Simulation summary

With HSE06, we obtain for Cs2NaInBr6 [Fm-3m] a calculated electronic band gap of 3.06 eV.